Computed values

- cubic Mo (molybdenum) [Im-3m, cubic], N-S pair (interstitial N and S on Mo's site), 108-site supercell, pair distance 3.66 Å, no shared host neighbors, N coordinated to 4 Mo: PBEsol on rescaled r2SCAN geometries (remark: not checked against measurements; the interaction reaches far, so further shells and periodic images may matter) binding energy E<sub>b</sub> (positive values indicate an attractive interaction) 0.242 eV
- one Zr atom on free-standing monolayer 1T-PtSe2 with one Pt vacancy: rev-vdW-DF2 on r2SCAN+rVV10 geometries (remark: the same calculation in r2SCAN+rVV10 missed its lab check; may not be converged; the atom pulls one of the sheet's from its place; a much deeper state that heals the lattice may be missing) E<sub>ads</sub> at the most favorable site, referenced to the isolated atom, positive for binding 11.82 eV, energy change from an adatom on the pristine sheet to the most stable site -7.76 eV
- Rh [Fm-3m], C-F pair (interstitial C and F off-centre on a vacant Rh site), 108-site supercell: PBEsol on rescaled r2SCAN geometries (remark: not checked against measurements; may include binding to the vacancy beside F) E<sub>b</sub> of the most stable configuration found (E<sub>b</sub> > 0 for attraction) 0.425 eV
- one Ga atom on free-standing monolayer 1T-ZrS2 with two S vacancies, one in each face and as close as they can be: RPBE on r2SCAN+rVV10 geometries (remark: the same calculation in r2SCAN+rVV10 missed its lab check; the empty opening is metastable) E<sub>ads</sub> at the most favorable site, referenced to the isolated atom, positive for binding 1.82 eV, energy change from an adatom on the pristine sheet to the most stable site 0.25 eV
- Ca/1H-MoSe<sub>2</sub> free-standing monolayer with one Se2 double vacancy, both Se atoms of a column removed (one Ca atom): rev-vdW-DF2 on r2SCAN+rVV10 geometries (remark: the same calculation in r2SCAN+rVV10 missed its lab check) E<sub>ads</sub> at the most favorable site, referenced to the isolated atom, positive for binding 3.08 eV, transition-state energy relative to the isolated atom, for passage through the sheet 0.67 eV, energy change from an adatom on the pristine sheet to the most stable site -2.06 eV, energy change from an adatom on the pristine sheet to the transition state for crossing the sheet 1.69 eV
- single Zn atom on suspended single-layer GaSe with one V_Se in the top face: HSE06+rVV10 on r2SCAN+rVV10 geometries (remark: the same calculation in r2SCAN+rVV10 missed its lab check; may not be converged; a lower state that displaces an atom of the sheet isn't counted) E<sub>ads</sub> at the most favorable site, referenced to the isolated atom, positive for binding 0.72 eV, energy change from an adatom on the pristine sheet to the most stable site -0.55 eV
- cubic Al (aluminum) [Fm-3m, cubic], F-O pair (F off-centre on a vacant Al site and interstitial O), 108-site supercell, F–O distance 2.67 Å, no shared host neighbors, F coordinated by 3 Al and O by 3 Al: RPBE on rescaled r2SCAN geometries (remark: not checked against measurements; may include binding to the vacancy beside F; the interaction reaches far, so further shells and periodic images may matter) binding energy E<sub>b</sub> (positive values indicate an attractive interaction) 0.251 eV
- cubic Cu (copper) [Fm-3m, cubic], Ta-S pair (Ta on Cu's site and S on Cu's site), 108-site supercell, pair separation 2.46 Å, lattice-site separation 2.53 Å, 4 common host neighbors: PBEsol on rescaled r2SCAN geometries (remark: the same calculation in r2SCAN missed its lab check on indium's pairs in Cu and Ag; the interaction reaches far, so further shells and periodic images may matter) binding energy E<sub>b</sub> (positive values indicate an attractive interaction) 0.285 eV
- one S atom on a suspended h-BN monolayer with a N-centred tetravacancy (the N and its three nearest neighbours removed): r2SCAN+rVV10 (remark: barely checked against measurements) adsorption energy E<sub>ads</sub> at the most favourable site (referenced to the free atom, positive means bound) 6.76 eV
- one Cd atom on a perfect, vacancy-free 1T-TiS<sub>2</sub> ML sheet (freestanding): HSE06+rVV10 on r2SCAN+rVV10 geometries (remark: the same calculation in r2SCAN+rVV10 missed its lab check) E<sub>ads</sub> at the most favorable site, referenced to the isolated atom, positive for binding 0.37 eV, transition-state energy relative to the isolated atom, for passage through the sheet 2.45 eV
- cubic Co (cobalt) [Fm-3m, cubic], Mn-O pair (Mn on Co's site and interstitial O), 108-site supercell, pair separation 1.94 Å, 4 common host neighbors, O coordinated by 5 Co: PBEsol on rescaled r2SCAN geometries (remark: not checked against measurements; the functionals find different magnetic states) binding energy E<sub>b</sub> (positive values indicate an attractive interaction) 0.300 eV
- V adatom on porous free-standing graphene lacking one six-atom ring, the 6 dangling-bond edge atoms each capped by one F: HSE06+rVV10 on r2SCAN+rVV10 geometries (remark: the same calculation in r2SCAN+rVV10 missed its lab check; a lower state that displaces an atom of the sheet isn't counted) E<sub>ads</sub> at the most favorable site, referenced to the isolated atom, positive for binding 1.50 eV, energy change from an adatom on the pristine sheet to the most stable site -0.74 eV
- single bromine atom on a pristine suspended single-layer 1H-MoS<sub>2</sub> membrane: RPBE-D3(0) on r2SCAN+rVV10 geometries (remark: barely checked against measurements) adsorption energy E<sub>ads</sub> at the most favourable site (referenced to the free atom, positive means bound) 0.72 eV, deepest-site energy with respect to half a Br<sub>2</sub> molecule 0.40 eV
- one Zr atom on a perfect, vacancy-free 1T-HfSe<sub>2</sub> ML sheet (freestanding): r2SCAN+rVV10 (remark: this method missed its lab check; may not be converged) E<sub>ads</sub> at the most favorable site, referenced to the isolated atom, positive for binding 4.48 eV, transition-state energy relative to the isolated atom, for passage through the sheet -2.41 eV, E<sub>f</sub> at the lowest-energy site (μ_Zr = bulk Zr) 1.48 eV, energy change on moving one Zr atom from the bulk to the transition state for crossing the sheet 3.55 eV
- Sc/1H-MoSe<sub>2</sub> free-standing monolayer with one Se2 double vacancy, both Se atoms of a column removed (one Sc atom): rev-vdW-DF2 on r2SCAN+rVV10 geometries (remark: the same calculation in r2SCAN+rVV10 missed its lab check) E<sub>ads</sub> at the most favorable site, referenced to the isolated atom, positive for binding 4.46 eV, transition-state energy relative to the isolated atom, for passage through the sheet -2.20 eV, energy change from an adatom on the pristine sheet to the most stable site -2.57 eV, energy change from an adatom on the pristine sheet to the transition state for crossing the sheet -0.31 eV
- single Cd atom on unsupported 1H-phase MoTe<sub>2</sub> monolayer with one substitutional O at an upper-face Te site: HSE06+rVV10 on r2SCAN+rVV10 geometries (remark: the same calculation in r2SCAN+rVV10 missed its lab check) E<sub>ads</sub> at the most favorable site, referenced to the isolated atom, positive for binding 0.61 eV, transition-state energy relative to the isolated atom, for passage through the sheet 2.13 eV, energy change from an adatom on the pristine sheet to the most stable site -0.33 eV, energy change from an adatom on the pristine sheet to the transition state for crossing the sheet 2.41 eV
- one B atom on a free-standing trigonal-prismatic (1H) WS<sub>2</sub> monolayer with one missing S in each face at the closest possible spacing: HSE06-D3(BJ) on r2SCAN+rVV10 geometries (remark: barely checked against measurements) adsorption energy E<sub>ads</sub> at the most favourable site (referenced to the free atom, positive means bound) 5.72 eV, deepest-site energy with respect to the adsorbed atom on the undefected layer -3.57 eV
- single Zn atom on unsupported 1H-phase MoTe<sub>2</sub> monolayer with one substitutional O at an upper-face Te site: RPBE on r2SCAN+rVV10 geometries (remark: the same calculation in r2SCAN+rVV10 missed its lab check) E<sub>ads</sub> at the most favorable site, referenced to the isolated atom, positive for binding -0.14 eV, transition-state energy relative to the isolated atom, for passage through the sheet 2.78 eV, energy change from an adatom on the pristine sheet to the most stable site 0.01 eV, energy change from an adatom on the pristine sheet to the transition state for crossing the sheet 2.65 eV
- orthorhombic NiSi (nickel monosilicide) [Pnma, orthorhombic], As-O pair (As on Si's site and O off-centre on a vacant Ni site), MnP-type, 96-site supercell, pair separation 4.28 Å, lattice-site separation 3.93 Å, no common host neighbors, O coordinated by 3 Si: PBEsol on rescaled r2SCAN geometries (remark: not checked against measurements; may include binding to the vacancy beside O) binding energy E<sub>b</sub> (positive values indicate an attractive interaction) 0.018 eV